{"formula": "Rb2PBr5", "sg": "I4mm", "xc": "HISS", "CBM effective mass [m₀]": 0.57}
{"formula": "orthorhombic cadmium yttrium nitride CdY3N", "sg": "Pmmm", "xc": "r2SCAN", "lowest Γ-point phonon frequency excluding acoustic modes (imaginary reported as negative) [cm^-1]": 60.03}
{"formula": "SiBr3", "sg": "R-3", "xc": "evGW@r2SCAN", "calculated VBM–CBM gap [eV]": 7.68}
{"formula": "rhombohedral In5P2As2Sb", "sg": "R3m", "xc": "PBEsol", "cell volume per atom [Å³ per atom]": 28.2}
{"formula": "BaAs2", "sg": "C2/c", "xc": "r2SCAN", "remark": "without LO-TO splitting", "highest Γ-point phonon frequency [cm^-1]": 163}
{"formula": "hexagonal hafnium gallium nitride Hf2GaN", "sg": "P63/mmc", "xc": "PET-OMat-S (machine-learned potential)", "incompressibility [GPa]": 155}
{"formula": "orthorhombic Ti3Ir2NiGa2Al", "sg": "Amm2", "xc": "PBEsol", "calculated VBM–CBM gap [eV]": 0.00}
{"formula": "orthorhombic AuNCO", "sg": "Cmcm", "xc": "rev-vdW-DF2", "E_form [eV/atom]": 0.35}